First-principles data

| crystal | symmetry | system | theory | ¹³C isotropic hyperfine parameter a_iso [MHz] | b(¹³C) (where A∥ = a + 2b) [MHz] | N↑ − N↓ in the atom's Voronoi cell [electrons] |
|---|---|---|---|---|---|---|
| 4H-SiC | P6_3mc, hexagonal | native C interstitial (C_{i}), 4H polytype, charge -1, spin 1/2, about Cs symmetry, nucleus: C with 4 Si at 1.86 to 1.89 Å, 2.79 Å from the atom with the most spin, mean of 2 alike | PBEsol on HSE06 geometries | 13.9 | 2.50 | 0.025 |